Formula & Symmetry & System & Theory & Result \\
\hline
Cs$_3$O$_4$ & Fdd2 & - & r2SCAN+rVV10 & mean atomic volume 23.5 Å3/atom \\
Mn$_2$Co$_3$Al intermetallic & Cmmm & (100) surface plane & DFT (r2SCAN) & electron work function 4.49 eV \\